Simulation summary

- the reaction H2O* → OH* + H* on Ru(0001) precovered with 2.0 CH2CHCHCH2 per nm², 1.02 nm² cell: optB88-vdW//rev-vdW-DF2 (remark: the same calculation in rev-vdW-DF2 missed its lab check on clean surfaces' barriers; any barrier to entering the layer is left out) E<sub>TS</sub> relative to the gas-phase reactant 0.17 eV
- InGaZnO<sub>4</sub> (amorphous, surface OH: 6.9 nm⁻²), band of the Ga-O stretch of OH bonded to Ga (2 modes per cell) at the reacting site after the step O-HfCl3* + H2O → O-HfCl2(OH)* + HCl (earlier: HfCl4 binds at O-H and loses Cl as HCl), cell covering 1.2 square nanometres: PBEsol (remark: one small patch, and a learned potential made the glass; other bonds also changed, which the equation doesn't show; the product may have lower forms) avg. bond length (stretching bonds) 1.814 Å
- the reaction CoCp(CO)2(g) + 5 O2(g) → Co(s) + 5 CO2(g) + 2 CO(g) + 5/2 H2(g): r2SCAN+rVV10//rev-vdW-DF2 (remark: this method missed its lab check, putting depositions too far uphill) reaction energy without zero-point or thermal corrections -18.30 eV, reaction free energy ΔG(T = 200 °C, p<sub>i</sub> = 1 bar for each gas) -20.68 eV, reaction free energy ΔG(T = 300 °C, p<sub>i</sub> = 1 bar for each gas) -21.09 eV, reaction free energy ΔG(T = 400 °C, p<sub>i</sub> = 1 bar for each gas) -21.52 eV
- amorphous indium gallium zinc oxide with an atomic ratio of In:Ga:Zn = 2:1:3, In atom (with a share of the trapped electrons; neighbours O at 2.12, 2.14, 2.14 and 2.25 Å; nearest metal In at 3.18 Å; 2.01 Å from the defect) at an O vacancy (charge 0; the missing O was bonded to 3 In; nearest metals In at 1.9 Å, In at 2.0 Å, In at 2.6 Å, Ga at 2.7 Å and Ga at 3.2 Å): LAK ΔSCF on r2SCAN geometries (remark: not checked against measurements; a learned potential made the glass) In 3d BE shift vs. mean In BE of the defect-free film -0.64 eV
- vitreous SrTiO<sub>3</sub>, reaction Ti-O + NH3 → Ti-NH2 + H-O of one molecule with one Ti-O bond, at one 1.77 Å bond of the attacked TiO5 unit, selected for low transition-state energy, the leaving O bound to 1 Ti and 3 Sr at 91°, 100° and 147° from the bond: rev-vdW-DF2 on r2SCAN+rVV10 geometries (remark: barely checked against measurements; a learned potential made the glass; other bonds change too; probably about 0.2 eV too low, to judge by coupled cluster on molecules; the search is unsure in glasses with a metal; the attacked bond doesn't fully break) saddle-point energy (isolated molecule + pristine glass taken as zero) 0.64 eV
- Ti substituting for Sc at the coincidence interface of Al3Sc(111) with Ta-terminated WC-type TaN(0001), most stable site, one solute atom per 0.87 nm², matched at 1:4 surface cells, rotated by 0°, TaN strained by -1.6% and -1.6%: r²SCAN (remark: an idealized interface, with no sites tried inside the TaN) closest Ti-Al separation at the solute atom 2.80 Å, closest Ti-Ta separation at the solute atom 3.01 Å, μ<sub>Hirshfeld</sub>(Ti solute) 0.00 μB, site volume of the Ti solute from Voronoi tessellation 16.9 Å3
- gaseous WCl5(NHtBu), name: (tert-butylamido)pentachlorotungsten: binary-encounter-Bethe (BEB) theory on G0W0 levels//ωB97X-D3(BJ) (remark: not checked against measurements) electron-impact ionization rate constant (Maxwellian EEDF, T<sub>e</sub> = 2 eV) 7.5e-16 m³/s, electron-impact ionization rate constant (Maxwellian EEDF, T<sub>e</sub> = 3 eV) 6.9e-15 m³/s, electron-impact ionization rate constant (Maxwellian EEDF, T<sub>e</sub> = 5 eV) 4.8e-14 m³/s, electron-impact ionization rate constant (Maxwellian EEDF, T<sub>e</sub> = 10 eV) 2.6e-13 m³/s
- amorphous SiO<sub>2</sub> functionalized with 2.1 trimethylsilyloxy and 2.1 OH groups per nm², recoil ejection of Si(OH)2 from the surface, single trajectory, 17.43 eV kick to the whole Si(OH)<sub>2</sub> group along the outward normal (2 Si-O surface bonds, Si 4.83 Å below the topmost atom), 1.45 nm² cell at 0 K, fragment taken as the kicked atoms with the ligands they carried, less any lost on the way: r2SCAN molecular dynamics (remark: may be off, as the trajectory didn't conserve energy well; a learned potential made the glass) rise of the departing fragment at 7.37 fs 0.53 Å, rise of the departing fragment at 14.98 fs 1.02 Å, rise of the departing fragment at 24.79 fs 1.55 Å, rise of the departing fragment at 35.83 fs 2.02 Å, rise of the departing fragment at 49.29 fs 2.52 Å, rise of the departing fragment at 65.87 fs 3.01 Å
- gaseous RuO2H, name: hydridodioxoruthenium: G0W0@ωB97X-D3(BJ)//ωB97X-D3(BJ) (remark: not checked against measurements) BE of occupied level 13 (levels counted from the highest, degeneracies grouped) 29.9 eV
- cubic gallium antimonide in F-43m, #216, under [111] uniaxial tensile stress: PBEsol (remark: the same calculation in r2SCAN missed its lab check; in r2SCAN an instability sets in before the peak) ideal tensile strength (ITS, first local maximum in true stress) 9.87 GPa
- elementary step *CH<sub>3</sub>CHC → *CH<sub>2</sub>CHC + *H over Sc/Si-terminated ScSi(010) (lattice parameters ordered c < a < b): rev-vdW-DF2 (remark: not checked against measurements) ΔE<sub>r</sub> (each adsorbed species calculated separately) 0.00 eV
- an adatom of Ni on free-standing monolayer 1T-PtS2: HSE06 (remark: at one charge the adatom has sunk in, nearly as a split interstitial; the same atoms are lower as another defect; such values missed their lab check) acceptor ionization energy (0/−1) 2.15 eV, trap depth E<sub>c</sub> − E<sub>t</sub> (0/−1) 0.54 eV, (0/-1) transition level referenced to vacuum -4.87 eV
- amorphous InZnO_x (In/Zn = 1/5), Zn atom (with a share of the trapped electrons; neighbours O at 1.97, 1.99 and 2.07 Å; nearest metal Zn at 2.51 Å; 1.59 Å from the defect) at an O vacancy (charge 0; the missing O was bonded to 4 Zn; nearest metals Zn at 1.6 Å, Zn at 1.8 Å, Zn at 1.8 Å, Zn at 2.2 Å and Zn at 2.7 Å): LAK ΔSCF on r2SCAN geometries (remark: not checked against measurements; a learned potential made the glass; it may ionize in a larger cell) Zn 2p BE shift vs. mean Zn BE of the defect-free film 0.05 eV
- Pd2/Ti(0001), lowest-energy structure found, unreacted with the surface: r2SCAN+rVV10 (remark: this method missed its lab check; the slab's magnetism may be an artefact; this method wrongly makes the bulk metal magnetic) formation energy per metal atom (reference: bulk metal) -0.67 eV
- antiparallel MgBr<sub>2</sub>/SnSe<sub>2</sub> heterobilayer with AbC AcB stacking (MgBr<sub>2</sub> on top), stacking notation starts at the bottom, capitals mark anions, common in-plane lattice imposed on the layers: HSE06-D3(BJ) on r2SCAN+rVV10 geometries (remark: not checked against measurements) ΔV (top vacuum − bottom vacuum) 97.0 mV
- Mo diffusion along the Ir(111)/Ti-terminated TiN(111) coincidence interface, 16:13 coincidence cell, rotation angle 13.9°, TiN strained by 0.8% and 0.8%: PBEsol (remark: the same calculation in r2SCAN missed its lab check; an idealized interface; metastable, as the host can rebuild around the defect) migration energy of the Mo–vacancy pair on Ir sites along [-101] 2.97 eV, migration energy of the Mo–vacancy pair on Ir sites along [1-21] 2.97 eV